Computed values

InGaSe2 in No. 187 by PBE+D3(BJ) => lattice constant a 3.896 Å, lattice constant c 16.37 Å, density 5.288 g/cm³, mean distance to the nearest neighbour 2.557 Å
Ge2InSbTe5 in No. 156, -1.5% strain applied along the [1-100] axis by rVV10 => lattice constant a 4.272 Å, lattice constant c 17.70 Å, density 5.997 g/cm³, mean distance to the nearest neighbour 2.951 Å, shortest distance from Sb to its first shell of neighbours 3.043 Å, longest distance from Sb to its first shell of neighbours 3.215 Å; vs measured: unstrained Ge2InSbTe5 (trigonal, P-3m1): density 6.4356 g/cm³ (X-ray density from lattice parameters)
zinc-blende ZnS in No. 216 by DFT (PBEsol) => lattice constant a 5.359 Å, density 4.206 g/cm³, mean distance to the nearest neighbour 2.320 Å, shortest distance from S to its first shell of neighbours 2.320 Å, longest distance from S to its first shell of neighbours 2.320 Å; vs measured: a = 5.423 Å (sphalerite, contains 0.16 wt% Fe), density 4.087 g/cm³ (cubic, 298 K)
zinc-blende SiGe by DFT (PBEsol) => lattice constant a 5.540 Å, density 3.934 g/cm³, mean distance to the nearest neighbour 2.399 Å
W3MoSe7Te in No. 156 by rev-vdW-DF2 => lattice constant a 3.332 Å, lattice constant c 26.47 Å, density 8.666 g/cm³, mean distance to the nearest neighbour 2.561 Å, shortest distance from Se to its first shell of neighbours 2.541 Å, longest distance from Se to its first shell of neighbours 2.550 Å
In4PAs2Sb in No. 6 by DFT (PBE) => lattice constant a 6.233 Å, lattice constant b 4.412 Å, lattice constant c 8.846 Å, density 5.200 g/cm³, mean distance to the nearest neighbour 2.662 Å, β of the conventional cell 90.03 °
Nd2Cr17C3 in No. 166 by DFT (PBE) => lattice constant a 8.813 Å, lattice constant c 12.60 Å
InGa6AlN8 in No. 6, (010) biaxial strain, ε = +0.5% by DFT (PBEsol) => lattice constant a 5.252 Å, lattice constant b 3.200 Å, lattice constant c 11.23 Å, density 5.914 g/cm³, mean distance to the nearest neighbour 1.945 Å, shortest distance from In to its first shell of neighbours 2.097 Å
CuNbO3 in No. 167, -2.4% strain applied along the [1-100] axis by DFT (LDA) => lattice constant a 5.035 Å, lattice constant c 14.23 Å, density 6.393 g/cm³, mean distance to the nearest neighbour 1.930 Å, shortest distance from O to its first shell of neighbours 1.909 Å, longest distance from O to its first shell of neighbours 1.994 Å
ScIn2GaO6 in No. 146 by DFT (PBE) => lattice constant a 5.391 Å, lattice constant c 14.37 Å, density 6.062 g/cm³, mean distance to the nearest neighbour 2.048 Å, shortest distance from O to its first shell of neighbours 1.985 Å, longest distance from O to its first shell of neighbours 2.299 Å
Ti3VO8 in No. 8, (001) biaxial strain, ε = +1% by DFT (PBEsol) => lattice constant a 12.21 Å, lattice constant b 3.751 Å, lattice constant c 6.459 Å, density 3.791 g/cm³, mean distance to the nearest neighbour 1.844 Å, shortest distance from V to its first shell of neighbours 1.795 Å
NbW2GeSi5 in No. 8 by DFT (r2SCAN) => lattice constant a 8.605 Å, lattice constant b 3.243 Å, lattice constant c 9.787 Å, density 8.838 g/cm³, mean distance to the nearest neighbour 2.624 Å, β of the conventional cell 112.1 °